We ran GGA-PBEsol on Si substituting for I in CsIO3 (space group R3m) (under -1.6% of biaxial strain in the (0001) plane, 25% Si) and found that its total spin moment per cell is 0.998 Bohr magnetons and its maximum atom-resolved spin moment is 0.134 Bohr magnetons.
We ran optPBE-vdW on As replacing O (As_O) in rhombohedral ScCuO2 (3.85% As) and found that its total spin moment per cell is 0.998 Bohr magnetons and its maximum atom-resolved spin moment is 0.167 Bohr magnetons.
When Cr replacing Si (Cr_Si) (site 1 of 2) in keatite (SiO2) (1 in 12) is calculated with r²SCAN, the total spin moment per cell is 2 Bohr magnetons and the maximum atom-resolved spin moment is 1.583 Bohr magnetons.
When Cu substituting for Ca in titanite-type CaGe2O5 (space group C2/c) (1 in 4) is calculated with GGA-PBEsol, the total spin moment per cell is 1 Bohr magnetons and the maximum atom-resolved spin moment is 0.617 Bohr magnetons.
We ran MVS on a neutral O vacancy (site 4 of 6) in SnTaNbO6 (space group Cm) (27-atom cell) and found that its total spin moment per cell is 1.998 Bohr magnetons and its maximum atom-resolved spin moment is 1.371 Bohr magnetons.
We ran r²SCAN on Si replacing Al (Si_Al) in intermetallic WCrFeAl (space group F-43m, No. 216) (1 in 8) and found that its total spin moment per cell is 7.048 Bohr magnetons.
When Sb replacing Te (Sb_Te) (site 1 of 3) in Cd6STe5 (space group C222, No. 21) (1 in 20) is calculated with r²SCAN, the total spin moment per cell is 1 Bohr magnetons and the maximum atom-resolved spin moment is 0.287 Bohr magnetons.
We ran vdW-DF on Sn substituting for Bi in SrBi2O4 (space group R-3m) (1 in 8) (remark: doubtful: the moment doesn't fit the electron count, so bands are partly filled on this k-mesh) and found that its total spin moment per cell is 0.556 Bohr magnetons and its maximum atom-resolved spin moment is 0.115 Bohr magnetons.
When Fe replacing Si (Fe_Si) in wurtz-stannite Cu2CdSiS4 (1 in 4) is calculated with optB88-vdW, the total spin moment per cell is 4 Bohr magnetons and the maximum atom-resolved spin moment is 3.182 Bohr magnetons.
When a neutral vacant N site (Va_N) (site 1 of 3) in VS2N3Br2 (space group P-1, No. 2) (32-atom cell) is calculated with r2SCAN+D3(BJ)-ATM, the total spin moment per cell is 1 Bohr magnetons and the maximum atom-resolved spin moment is 0.757 Bohr magnetons.
When As replacing S (As_S) (site 5 of 7) in HfSn3S7Se (space group Cm, No. 8) (1 in 14) is calculated with r2SCAN+D3(BJ), the total spin moment per cell is 1 Bohr magnetons and the maximum atom-resolved spin moment is 0.433 Bohr magnetons.
We ran GGA-PBEsol on Ni replacing Si (Ni_Si) in Zn2SiO4-V (space group Imma, No. 74) (1 in 4) (remark: doubtful: the moment doesn't fit the electron count, so bands are partly filled on this k-mesh) and found that its total spin moment per cell is 3.541 Bohr magnetons and its maximum atom-resolved spin moment is 1.771 Bohr magnetons.